At the PBEsol+SOC level, RuCoGa2 (P4/mmm) (on the lattice of RuPtGa2) shows an average DOS within approximately ±0.2 eV of the Fermi level of 0.694 states/eV per atom, a largest local spin magnetic moment μ_spin of 0.416 μ_B and a largest orbital moment magnitude on any atom of 0.023 μ_B. According to DFT-PBEsol, orthorhombic AuBa2O3 (Immm) has an average DOS within approximately ±0.2 eV of the Fermi level of 0.076 states/eV per atom, a GH of 38.07 GPa, a Young's modulus E in the Hill approximation of 99.64 GPa, a νH of 0.309, a speed of sound (longitudinal, polycrystalline) of 4.140 km/s and a polycrystalline transverse sound velocity of 2.178 km/s. At the PBEsol+SOC level, VAu (P4/nmm) (on the lattice of TiAu) shows an average DOS within approximately ±0.2 eV of the Fermi level of 1.087 states/eV per atom, a largest local spin magnetic moment μ_spin of 0.556 μ_B and a largest orbital moment magnitude on any atom of 0.010 μ_B. At the DFT-r2SCAN level, LaCu2Ga3 (P6/mmm) (+1.6% biaxial strain in the (10-10) plane, other dimensions held) shows an average DOS within approximately ±0.2 eV of the Fermi level of 0.287 states/eV per atom, a strain energy Es of 6.199 meV atom⁻¹ and an average in-plane normal stress (+ tensile, − compressive) of 3.408 GPa. At the DFT-HSE06 level, cubic CuIr7 (Fm-3m) (remark: doubtful) shows an average DOS within approximately ±0.2 eV of the Fermi level of 0.707 states/eV per atom. According to DFT (LDA), rhombohedral ordered InP0.25Sb0.75 (R3m) has an average DOS within approximately ±0.2 eV of the Fermi level of 0.050 states/eV per atom. According to r2SCAN+rVV10, cubic CuPd2Cd (Fm-3m) has an average DOS within approximately ±0.2 eV of the Fermi level of 0.213 states/eV per atom and a mean carrier speed at the Fermi energy of 8.817 10⁵ m/s. At the rVV10 level, HfTiNbGa (P4mm) shows an average DOS within approximately ±0.2 eV of the Fermi level of 1.017 states/eV per atom and a mean carrier speed at the Fermi energy of 3.367 10⁵ m/s. At the DFT-r2SCAN level, LaAg2Al3 (P6/mmm) (on the lattice of LaPd2Al3) shows an average DOS within approximately ±0.2 eV of the Fermi level of 0.246 states/eV per atom, an isotropically averaged Drude plasma energy of 4.431 eV, an ab-plane unscreened plasma frequency of 4.605 eV, an intraband plasma frequency ωp (E ∥ c) of 4.061 eV, a direction-averaged ρλ of 19.06 10⁻¹⁶ Ω m² and a ρ0λ within the basal plane of 17.32 10⁻¹⁶ Ω m². According to HISS+SOC, MgCdCu (P4/nmm) (on the lattice of MgAgCu) has an average DOS within approximately ±0.2 eV of the Fermi level of 0.181 states/eV per atom. At the vdW-DF3-opt2 level, tetragonal ordered Ni2Ge0.5Si0.5 (P4mm) shows an average DOS within approximately ±0.2 eV of the Fermi level of 0.253 states/eV per atom. At the SCAN+rVV10 level, tetragonal MgTi2LaC (P4/mmm) (remark: doubtful: the cells may be in different spin or electronic states, so their differences needn't come from the stated change) shows an average DOS within approximately ±0.2 eV of the Fermi level of 1.110 states/eV per atom. At the r2SCAN+SOC level, tetragonal IrRuSrAs2 (I-4m2) shows an average DOS within approximately ±0.2 eV of the Fermi level of 0.347 states/eV per atom. According to DFT-r2SCAN, hexagonal Cd2Al3ZnCa3 (P-62m) has an average DOS within approximately ±0.2 eV of the Fermi level of 0.370 states/eV per atom. According to DFT (LDA), cubic ZnPd3 (Pm-3m) ((001) in-plane biaxial strain of +0.75%) has an average DOS within approximately ±0.2 eV of the Fermi level of 0.990 states/eV per atom, a mean carrier speed at the Fermi energy of 3.711 10⁵ m/s, a strain energy Es of 0.604 meV atom⁻¹ and an average in-plane normal stress (+ tensile, − compressive) of 0.790 GPa. According to DFT-r2SCAN, HgSn3Te3Se (Amm2) has an average DOS within approximately ±0.2 eV of the Fermi level of 0.058 states/eV per atom. According to r2SCAN-L, orthorhombic PdSbAs (Pmn21) (+1.6% biaxial strain in (001), no Poisson relaxation) has an average DOS within approximately ±0.2 eV of the Fermi level of 0.416 states/eV per atom, a strain energy Es of 7.146 meV atom⁻¹ and an average in-plane normal stress (+ tensile, − compressive) of 3.209 GPa. At the DFT-r2SCAN level, WMoPt2 (P4/mmm) shows an average DOS within approximately ±0.2 eV of the Fermi level of 0.748 states/eV per atom, a mean carrier speed at the Fermi energy of 3.329 10⁵ m/s, an isotropically averaged Drude plasma energy of 4.966 eV, an ab-plane unscreened plasma frequency of 4.654 eV, an intraband plasma frequency ωp (E ∥ c) of 5.538 eV and a direction-averaged ρλ of 10.70 10⁻¹⁶ Ω m². According to MN15-L, trigonal Pt3Se4Te2 (P3m1) (at a pressure of 2 GPa) has an average DOS within approximately ±0.2 eV of the Fermi level of 0.296 states/eV per atom. At the MS0 level, CoPt2Ni (P4/mmm) (remark: doubtful: the cell isn't fully relaxed) shows an average DOS within approximately ±0.2 eV of the Fermi level of 0.908 states/eV per atom, a mean carrier speed at the Fermi energy of 3.446 10⁵ m/s, a spin polarization near the Fermi level of -63.02 % and a largest local spin magnetic moment μ_spin of 2.206 μ_B. According to DFT-r2SCAN, In2AlGaSe4 (I-42m) has an average DOS within approximately ±0.2 eV of the Fermi level of 0.080 states/eV per atom. According to r2SCAN+SOC, LaRu2SiAs (I4mm) (at 4 GPa) has an average DOS within approximately ±0.2 eV of the Fermi level of 0.415 states/eV per atom. At the MS2 level, tetragonal Nb4N3 shows an average DOS within approximately ±0.2 eV of the Fermi level of 0.391 states/eV per atom. At the WC level, monoclinic Ga3IrY2 (Cm) shows an average DOS within approximately ±0.2 eV of the Fermi level of 0.561 states/eV per atom. At the optB88-vdW level, tetragonal GaAu2Ti3 (P4/mmm) (cell parameters taken from Ti3Pt2Ga) shows an average DOS within approximately ±0.2 eV of the Fermi level of 1.036 states/eV per atom. According to DFT-HSE06, orthorhombic PtCuMo4Nb2 (Pmmm) has an average DOS within approximately ±0.2 eV of the Fermi level of 0.777 states/eV per atom. At the r2SCAN+SOC level, tetragonal Cu4Rh2La (I4/mmm) shows an average DOS within approximately ±0.2 eV of the Fermi level of 0.852 states/eV per atom. According to rev-vdW-DF2, orthorhombic GaTi2P (Cmcm) has an average DOS within approximately ±0.2 eV of the Fermi level of 0.572 states/eV per atom. At the DFT-r2SCAN level, orthorhombic IrRuY (Imma) (+3% biaxial strain in (001), no Poisson relaxation) shows an average DOS within approximately ±0.2 eV of the Fermi level of 0.965 states/eV per atom, a strain energy Es of 39.04 meV atom⁻¹ and an average in-plane normal stress (+ tensile, − compressive) of 10.92 GPa. According to SCAN, orthorhombic PtRhIrTi (Pmmm) (ε_[100] = +3%, uniaxial) has an average DOS within approximately ±0.2 eV of the Fermi level of 0.419 states/eV per atom and a mean carrier speed at the Fermi energy of 5.463 10⁵ m/s. At the DFT-HSE06 level, hexagonal LaSc (P-6m2) shows an average DOS within approximately ±0.2 eV of the Fermi level of 1.331 states/eV per atom and a mean carrier speed at the Fermi energy of 2.727 10⁵ m/s. At the DFT (LDA) level, MoRh6Ga (P4/mmm) shows an average DOS within approximately ±0.2 eV of the Fermi level of 0.654 states/eV per atom.